Simulation summary

orthorhombic BaGePd3 in Imma
functional: r²SCAN
reflectance at 450 nm: 53 %
reflectance at 550 nm: 50 %
reflectance at 633 nm: 49 %
reflectance at 650 nm: 50 %

tetragonal CoFe2GaN in P4/mmm
functional: r²SCAN
reflectance at 450 nm: 46 %
reflectance at 550 nm: 46 %
reflectance at 633 nm: 44 %
reflectance at 650 nm: 44 %

orthorhombic Au5GaMg2 in Pbam
functional: r²SCAN
reflectance at 450 nm: 75 %
reflectance at 550 nm: 78 %
reflectance at 633 nm: 78 %
reflectance at 650 nm: 79 %

orthorhombic Ge2IrTb in Immm
functional: r²SCAN
reflectance at 450 nm: 44 %
reflectance at 550 nm: 43 %
reflectance at 633 nm: 42 %
reflectance at 650 nm: 42 %

cubic InMnNi4 in F-43m
functional: r²SCAN
reflectance at 450 nm: 57 %
reflectance at 550 nm: 58 %
reflectance at 633 nm: 61 %
reflectance at 650 nm: 61 %

orthorhombic AgGa4IrSc2 in Amm2
functional: r²SCAN
reflectance at 450 nm: 50 %
reflectance at 550 nm: 49 %
reflectance at 633 nm: 53 %
reflectance at 650 nm: 53 %

rhombohedral CoPd3 in R-3m
functional: r²SCAN
reflectance at 450 nm: 63 %
reflectance at 550 nm: 68 %
reflectance at 633 nm: 69 %
reflectance at 650 nm: 69 %

GeTe in R-3m
functional: r2SCAN+rVV10
reflectance at 450 nm: 55 %
reflectance at 550 nm: 49 %
reflectance at 633 nm: 47 %
reflectance at 650 nm: 47 %

tetragonal La3MgSn12 in P4/mmm
functional: r²SCAN
reflectance at 450 nm: 69 %
reflectance at 550 nm: 74 %
reflectance at 633 nm: 77 %
reflectance at 650 nm: 77 %

orthorhombic Al5Cu2La in Immm
functional: r²SCAN
reflectance at 450 nm: 62 %
reflectance at 550 nm: 63 %
reflectance at 633 nm: 61 %
reflectance at 650 nm: 60 %

trigonal Mo3TiV8 in P3m1
functional: r²SCAN
reflectance at 450 nm: 60 %
reflectance at 550 nm: 61 %
reflectance at 633 nm: 62 %
reflectance at 650 nm: 62 %

orthorhombic AuHfZn2 in Cmcm
functional: r²SCAN
reflectance at 450 nm: 53 %
reflectance at 550 nm: 55 %
reflectance at 633 nm: 54 %
reflectance at 650 nm: 54 %